With r2SCAN+rVV10, we obtain for the band of the Si-O stretch of O bonded to Hf and Si (mixed with the motion of the slab's own bonds; one mode per cell) at the reacting site after the step O-H* + HfCl4 → O-HfCl3* + HCl on amorphous SiO2 with 4.1 OH per nm² (1.5 nm² cell) (remark: not checked against measurements; one small patch, and a learned potential made the glass; the product may have lower forms) an infrared intensity (per cell, field normal to the surface) of 330 km/mol. Calculations on a P_Si substituent at a Si dangling-bond site with three N back-bonds near the Si3N4/polar-Al0.25Ga0.75N interfaces (depth 1.0 Å in a-Si3N4 from interface 2 with the N face (000-1) of Al0.25Ga0.75N) with TASK (remark: one site in one model; a metastable level in HSE06; the same calculation in HSE06 missed its lab check) yield a transition level above valence band of Al0.25Ga0.75N (+1/0) of 1.28 eV. Calculations on a C atom (in C2F2; bonded to C and F, and to Si of the surface) of reacted hexafluorobutadiene (split into C2F3 (on N and Si), C2F2 (on N and Si) and F (on Si)) on adsorbate-free β-Si3N4(0001) (adsorption density 0.67 nm⁻²) with HSE06 ΔSCF on r2SCAN+rVV10 geometries (remark: its lab check passed, but had no case like this; the surface is metastable, as it has a lower form; other products may be lower) yield a core-level C 1s binding energy (from the vacuum level of the adsorbate-free surface, calibrated to one measured line) of 291.43 eV. Calculations on an adatom of Re on free-standing monolayer 2H-MoS2 with rev-vdW-DF2 yield a most stable charge with Fermi level in mid gap of 0.00 e. Calculations on a Zn atom (bonded to 4 O; 3.93 Å from the defect) at an O vacancy (charge 0; the missing O was bonded to 2 In and 2 Zn; nearest metals In at 1.7 Å, Zn at 2.1 Å, Zn at 2.4 Å, In at 2.6 Å and Zn at 3.2 Å) in amorphous In-Zn mixed oxide with a molar In-to-Zn ratio of 1:2 with r2SCAN (remark: not checked against measurements; a learned potential made the glass; it may ionize in a larger cell; with the core hole its sign may differ) yield an initial-state Zn 1s binding-energy shift (relative to its element's mean in the defect-free film) of -0.12 eV and an initial-state Zn 1s binding-energy shift (relative to the same atom without the defect) of -0.03 eV. Calculations on substitutional calcium on the carbon site in 3C-SiC in F-43m (net charge +2, off-centre Ca in the optimised geometry) with r2SCAN yield a displacement of Ca from the lattice site of 0.98 Å. Calculations on Zn substituting for Ti at the (113) twin boundary in C54 TiSi2 (2.79 solute atoms per nm², with a the shortest axis and c the longest) with r2SCAN yield a shortest Zn-Si distance of 2.48 Å, a shortest Zn-Ti distance of 3.11 Å, a Bader charge of the Zn solute of 0.10 e and an expansion normal to the boundary, relative to the clean one of 0.04 Å. With rev-vdW-DF2, we obtain for CH3-covered Ir(100) (1.19 nm² surface supercell) a work function (6.7 per nm²) of 4.90 eV, a mean Bader charge per adsorbate (6.7 per nm²) of -0.14 e, a work function (8.4 per nm²) of 4.79 eV, a mean Bader charge per adsorbate (8.4 per nm²) of -0.14 e, a work function (10.1 per nm²) of 4.49 eV and a mean Bader charge per adsorbate (10.1 per nm²) of -0.16 e. Calculations on random substitution of copper by germanium in Cu in Fm-3m (concentration of 2.9 per 100 host sites) with PBEsol yield a root-mean-square displacement of the atoms from their lattice sites of 0.03 Å and a largest principal strain against the perfect crystal at equal volume (in any cell, uncertain by up to 2 points) of 0.4 %. With r2SCAN, we obtain for an O atom (bonded to 2 In and 2 Ga; 3.35 Å from the defect) at an O vacancy (charge 0; the missing O was bonded to 3 In; nearest metals In at 1.6 Å, In at 1.8 Å, In at 2.3 Å, Ga at 3.6 Å and In at 3.8 Å) in amorphous In-Ga mixed oxide with a molar In-to-Ga ratio of 3:1 (remark: such values missed their lab check; a learned potential made the glass) a quadrupole coupling C_Q of ¹⁷O of 1.75 MHz and a field-gradient asymmetry η of 0.47. With r2SCAN, we obtain for an In atom (bonded to 5 O; to 6 O without the defect; 2.35 Å from the defect) at an O vacancy (charge +2; the missing O was bonded to 3 In and 1 Zn; nearest metals In at 2.3 Å, In at 2.4 Å, In at 2.7 Å, Zn at 2.8 Å and Zn at 3.2 Å) in amorphous In-Zn oxide (In:Zn = 1:5) (remark: such values missed their lab check, which had only other elements; a learned potential made the glass) a quadrupole coupling C_Q of ¹¹⁵In of -236 MHz and a field-gradient asymmetry η of 0.47. With ωB97X-D3(BJ), we obtain for the homogeneous gas-phase reaction of the Sn(N(CH3)2)4 precursor with Si2H6 (silylated product Sn(N(CH3)2)3(SiH3), byproduct SiH3N(CH3)2) an activation entropy at 298 K and 1 bar (from separated reactants, singlet path) of -210.9 J/(mol K) and a zero-point contribution to the activation enthalpy (from separated reactants, singlet path) of 16.5 kJ/mol. Calculations on the gas-phase ligand exchange Mo((CH3)3CN)2(N(CH3)2)2 + BH3 → MoH((CH3)3CN)2(N(CH3)2) + BH2N(CH3)2 with ωB97X-D3(BJ) yield a reaction entropy at 298 K and 1 bar of 9.5 J/(mol K) and a zero-point contribution to the reaction enthalpy of 12.5 kJ/mol. With HSE06 on r2SCAN+rVV10 geometries, we obtain for Ga-doped m-Hf0.25Zr0.75O2 (P21/c), 12.5 cat% Ga, with 3.12% compensating O vacancies (relaxed lattice parameters and positions (zero stress), one Zr21Hf7Ga4O62 SQS, no configurational averaging) (remark: not checked against measurements; the polar phase is strongly distorted) an energy relative to the polar Pca21 phase of -56.9 meV per formula unit. Calculations on adsorbed W(cyclo-CCHCHCHCHCH) on the (110) facet of tungsten with rev-vdW-DF2 (remark: this method missed its lab check; an adsorbate's ring lies on the surface, and has nearly left its metal) yield a formation energy (against W(s), CH4(g) and H2(g)) of 5.35 eV. Calculations on an O atom (neighbours Ga at 1.83 Å (which has 4 O), Zn at 1.97 Å (4 O), In at 2.20 Å (6 O)) in amorphous In-Ga-Zn oxide (In:Ga:Zn = 1:3:2) (defect-free, quenched sample 8, 1 eV broadening, energy scale calibrated to ZnO's measured peak) with LAK with a full core hole on r2SCAN geometries (remark: not checked against measurements; a learned potential made the glass) yield a peak cross-section of the O K-edge absorption (1st of 3 peaks) of 0.98 Mb, a peak cross-section of the O K-edge absorption (2nd of 3 peaks) of 0.78 Mb and a peak cross-section of the O K-edge absorption (3rd of 3 peaks) of 0.46 Mb. Calculations on gaseous Te(NEtMe)2 (name: bis(ethylmethylamido)tellurium) with binary-encounter-Bethe (BEB) theory on G0W0 levels//ωB97X-D3(BJ) (remark: not checked against measurements) yield a total electron-impact ionization cross section at 8 eV of 0.0801 Å², a total electron-impact ionization cross section at 10 eV of 1.32 Å², a total electron-impact ionization cross section at 12 eV of 2.74 Å², a total electron-impact ionization cross section at 15 eV of 5.82 Å², a total electron-impact ionization cross section at 20 eV of 12.2 Å² and a total electron-impact ionization cross section at 30 eV of 21.1 Å². With HSE06, we obtain for substitutional magnesium on the titanium site in rutile (TiO2) (total spin moment of 0 μB in the 0 charge state and 1 μB in the -1 charge state, with a metastable structure in the -1 charge state) (remark: the same atoms are lower as another defect; one charge is never the lowest (negative U); depends on the cell's size; such values missed their lab check) a relaxation energy (charge 0, from the geometry of charge -1) of 0.95 eV, a Huang Rhys factor (charge 0, from the geometry of charge -1) of 17, an effective phonon energy (charge 0, along the 0/-1 configuration coordinate) of 47 meV and an effective phonon energy (charge -1, along the 0/-1 configuration coordinate) of 43 meV. Calculations on isolated Ta atom on free-standing monolayer 1H-MoS2 stretched biaxially by 2%, with two closest-spaced S vacancies on opposite faces with rev-vdW-DF2 on r2SCAN+rVV10 geometries (remark: not checked against measurements; leaving the opening costs more) yield a barrier to pass through the sheet from where it lands of 2.59 eV. With r2SCAN + harmonic transition-state theory, we obtain for diffusion of interstitial phosphorus in Ni2Si in Pnma (P replacing Si at rest, the Si atom expelled, D along [100] (slowest direction)) (remark: not checked against measurements; the lowest interstitial has a host atom off its site, which may take a high barrier to reach; in the undisturbed crystal it would dissolve less, bind to vacancies more strongly and perhaps move faster; the small cell strains the saddle, raising its energy; most of the impurity would be trapped at vacancies, so a measured diffusivity would be lower; reaching this path from the most stable site may cost more) a log10 of the diffusivity in m²/s (100 °C) of -20.1, a log10 of the diffusivity in m²/s (400 °C) of -14.1, a log10 of the diffusivity in m²/s (800 °C) of -11.4, an activation energy of diffusion (Arrhenius slope at 400 °C) of 0.99 eV and a log10 of the diffusion prefactor D0 in m²/s (400 °C) of -6.7. With r2SCAN, we obtain for diffusion of interstitial antimony in rhombohedral AlLaO3 (path: the lowest for long-range travel, charge +3) (remark: an unconfirmed saddle; not checked against measurements) a migration barrier of 1.79 eV. Calculations on the wet-etch step in which aqueous F⁻ breaks the Si-O bond of the SiO2 cluster model Si(OH)2F-OSiH3 (etchant at 1 mol/L, no additional explicit waters, associative path) with ωB97M-V/SMD//B3LYP-D4 (remark: this method missed its lab check; the change with temperature is unreliable; with so few waters the barrier may be far off) yield a Gibbs energy barrier at 80 °C (largest rise from the reactants or any minimum reached first) of 70.4 kJ/mol and a log10 of the Eyring rate per bond in s⁻¹ (80 °C, 1 mol/L of etchant) of 2.5. Calculations on the band of the Si-H stretch of SiH3 bonded to Si (mixed with the Si-H stretch of SiH3 bonded to C; one mode per cell) at the reacting site after the step Si2H6(g) → SiH3* + SiH3* (at the two atoms of one dimer (bare Si and bare C)) on Si(001)-2×1 with adsorbed H on all spectator sites (2.4 nm² supercell) with rev-vdW-DF2 (remark: not checked against measurements; the product may have lower forms) yield an infrared intensity (per cell, field normal to the surface) of 5.2 km/mol. Calculations on Si2H6 decomposition (Si2H6* → 2 SiH3*) on Si-terminated tetragonal MoSi2(112) predosed with 19.4 Mo per nm² (1.24 nm² surface supercell) with rev-vdW-DF2 (remark: this method missed its lab check on clean surfaces' barriers; the surface itself rearranges; an adsorbed state may be short-lived; the layer rearranges into a lower form than its reference; the path may rise further; only an estimate, as no saddle converged; further bonds break past the saddle) yield a reverse activation barrier from the separately adsorbed products of 2.13 eV.